DFT results

| Formula | Symmetry | System | Method | Remark | Result |
|---|---|---|---|---|---|
| Ba$_{16}$HgPt$_7$O$_{24}$ | P$\bar{1}$, No. 2 | NM calculation | HSE06 | - | theoretical density 8.08 g/cc |
| Li$_3$Ga$_2$O$_3$(BO$_3$) | Cmc2$_1$, No. 36 | - | r²SCAN+rVV10 | - | calculated minimum vertical gap between the valence and conduction bands 3.33 eV |
| LaCo$_2$AsN | Cmcm, No. 63 | - | r²SCAN | - | theoretical density 7.85 g/cc; decomposition energy (negative if stable) 19 meV per atom; cohesive energy per atom 4.95 eV per atom; density of states at the Fermi level 0.53 per eV per atom |
| C3H3O3N3 | C2/c | - | DD-RSH-CAM | - | calculated VBM–CBM gap 9.2 eV |
| MoGa$_6$Al$_7$Sb$_6$As$_7$O | P1, No. 1 | - | r²SCAN+rVV10 | the magnetic order is undecided | maximum atomic magnetic moment μ$_{max}$ 2.45 μ_B; saturation magnetization 0.07 T; lowest energy among non-FM spin configurations, referenced to FM -0.6 meV per magnetic atom |
| Y$_4$Ir$_3$ | I$\bar{4}$3d, No. 220 | (110) face | r²SCAN | - | γ$_{surf}$ 1.3 J m⁻² |
| ReCoB | Pnma | (013) surface, no spin | r²SCAN | - | work function φ 4.9 eV |
| Li$_4$SiO$_4$ | Cmcm, No. 63 | - | r²SCAN | - | net magnetic moment μ 0.0 μ_B/atom |